First-principles data

[transition-state theory on optB88-vdW//r2SCAN+rVV10 (no better than guessing on published processes)] bare ruthenium(0001) versus amorphous Al2O3, OH coverage 7.2 nm⁻², initial uptake of (ethylcyclopentadienyl)(pyrrolyl)ruthenium with no inhibitor, precursor partial pressure 10 Pa (remark: r2SCAN+rVV10 missed its lab check on sticking probabilities; first steps on ideal surfaces, not a film's selectivity; one patch of a glass that a learned potential made; the slab has a lower form; this approach missed its lab check on selectivity; uptake on Al2O3 is rough; uptake on Ru(0001) may be too high): log10 of the relative uptake rate on Ru(0001) versus Al2O3 at 150 °C = 0.0, log10 of the relative uptake rate on Ru(0001) versus Al2O3 at 250 °C = 0.0